| compound | space group | case | expt. | theory | result |
|---|---|---|---|---|---|
| Ba3K2O13Re2Ta2 | Cmcm | - | - | DFT (r2SCAN) | volumetric mass density 7.84 g/cm³; energy above the convex hull of competing phases 50 meV/atom; crystal binding energy relative to isolated atoms 6.10 eV per atom |
| Ni3Ga2Sb4 | P-3m1 | - | - | r2SCAN+rVV10 | volumetric mass density 7.52 g/cm³; energy above the convex hull of competing phases 178 meV/atom; crystal binding energy relative to isolated atoms 3.65 eV per atom; DOS at E_F 0.53 per eV per atom |
| Ba2MgSe4 | C222 | - | - | r2SCAN+rVV10 | volumetric mass density 4.89 g/cm³; energy above the convex hull of competing phases 166 meV/atom; crystal binding energy relative to isolated atoms 4.09 eV per atom; DOS at E_F 0.12 per eV per atom |
| CuFeHoO5Sr | P4mm | - | - | r2SCAN+U | volumetric mass density 6.75 g/cm³; energy above the convex hull of competing phases 7 meV/atom |
| N3Sc4 | Cmmm | spin-restricted | - | DFT (r2SCAN) | volumetric mass density 3.99 g/cm³; crystal binding energy relative to isolated atoms 6.21 eV per atom; DOS at E_F 0.403 per eV per atom |
| Co4Si3 | P2_1 | - | - | DFT (r2SCAN) | volumetric mass density 7.14 g/cm³; energy above the convex hull of competing phases 30 meV/atom; crystal binding energy relative to isolated atoms 5.08 eV per atom; DOS at E_F 0.27 per eV per atom |
| P2Se8Sr3 | P1 | - | - | DFT (r2SCAN) | volumetric mass density 4.01 g/cm³; crystal binding energy relative to isolated atoms 3.67 eV per atom |
| BLaRh | P2_13 | - | - | DFT (r2SCAN) | volumetric mass density 7.84 g/cm³; energy above the convex hull of competing phases 197 meV/atom; crystal binding energy relative to isolated atoms 5.74 eV per atom; DOS at E_F 0.85 per eV per atom |
| H30Rh4RuY5 | C2/m | - | - | DFT (r2SCAN) | volumetric mass density 4.95 g/cm³; energy above the convex hull of competing phases 32 meV/atom; crystal binding energy relative to isolated atoms 3.38 eV per atom; DOS at E_F 0.02 per eV per atom |
| Ca3LaSb3 | R3c | - | - | r2SCAN+rVV10 | volumetric mass density 4.78 g/cm³; energy above the convex hull of competing phases -16 meV/atom; crystal binding energy relative to isolated atoms 4.06 eV per atom |
| HfNi4As4 | P21/m | - | - | r2SCAN+rVV10 | volumetric mass density 9.08 g/cm³; energy above the convex hull of competing phases 25 meV/atom; crystal binding energy relative to isolated atoms 4.79 eV per atom; DOS at E_F 0.39 per eV per atom |
| ZrNbWN5 | C2/m | - | - | DFT (r2SCAN) | volumetric mass density 6.92 g/cm³; crystal binding energy relative to isolated atoms 6.56 eV per atom |
| O2Te | P2_12_12_1 | - | O2Te (P41212): cohesive energy 3.57 eV per atom (heats of formation); O2Te (α (paratellurite), P41212): density 6 g/cm³ (single crystal) | r2SCAN+rVV10 | volumetric mass density 6.08 g/cm³; energy above the convex hull of competing phases -64 meV/atom; crystal binding energy relative to isolated atoms 3.85 eV per atom |
| HMnTi | P4/mmm | spin-restricted | - | DFT (r2SCAN) | volumetric mass density 6.02 g/cm³; crystal binding energy relative to isolated atoms 3.57 eV per atom; DOS at E_F 0.187 per eV per atom |
| Ba2CuO6Sb | Fm-3m | - | - | r2SCAN+U | volumetric mass density 6.99 g/cm³; energy above the convex hull of competing phases 60 meV/atom; DOS at E_F 0.09 per eV per atom |
| P4Sr3W | Pnma | - | - | DFT (r2SCAN) | volumetric mass density 4.53 g/cm³; energy above the convex hull of competing phases 24 meV/atom; crystal binding energy relative to isolated atoms 4.38 eV per atom |